Computed values

Calculations on a W_Zr center in ZrAuIn (space group P63mc, no. 186) (1-in-12 replacement) with r2SCAN+SOC (remark: doubtful: it includes the strain energy of another functional's geometry) yield an energy of substitution of 3.9 eV.

With r2SCAN, we obtain for Cl substituting for S (site 2 of 7) in Ta3WS7Se (space group Cm) (1 in 21) (remark: doubtful: it includes the strain energy of another functional's geometry) an energy of substitution of -0.6 eV.